| Compound | Symmetry | Theory | Remark | Bulk modulus [GPa] |
|---|---|---|---|---|
| LaPt4Pd | P-6m2 | PBEsol | - | 195 |
| Sn4Si5Ge | Imm2 | SevenNet-l3i5 (machine-learned potential) | - | 59 |
| MgCu2SiTe4 | I-42m | optB88-vdW | - | 52 |
| LaV2Si2C | P4/mmm | r2SCAN | - | 154 |
| CaLa2PtAl3Ge2 | Amm2 | PBEsol | - | 79 |
| MnNbAl | P63/mmc | HSE06 | - | 114 |
| BaCdO2 | R-3m | PBEsol | - | 100 |
| AgSn3 | P4/mmm | HSE06 | - | 60 |
| Mg2CdZnSe4 | R3m | PBEsol | - | 52 |
| YTa3Al8 | R3m | PBEsol | - | 127 |
| Ba2TiPdO6 | Fm-3m | PBEsol | - | 171 |
| Al5As2Sb3 | R-3m | PBEsol | - | 74 |
| Y2SiS | R-3m | HSEsol | - | 78 |
| FeCoSnSi3 | C2 | PET-OMat-S (machine-learned potential) | - | 148 |
| MgBe2N2 | P-3m1 | r2SCAN | - | 198 |
| Sn2TiS2Se4 | P3m1 | PET-OMAD-S+D3(BJ) (machine-learned potential) | - | 47 |
| Fe6Ga3AlV2 | Immm | r2SCAN | doubtful | 109 |
| Pt5Sn | P-62m | HSE06 | - | 238 |
| Ca2Nb2O7 | C2/m | SevenNet-0 (machine-learned potential) | - | 83 |
| Ca2ScWO6 | C2/m | SevenNet-l3i5 (machine-learned potential) | - | 144 |
| Y2AgAuS4 | Pm | PBEsol | - | 67 |
| W5TaAl2 | P-4m2 | PBEsol | - | 255 |
| In2TeS | Pmn21 | r2SCAN | doubtful: it relaxed to a cell whose proportions differ from the given one's by over 8% | 21 |
| Ag2LiAsTeSe3 | P1 | PBEsol | - | 25 |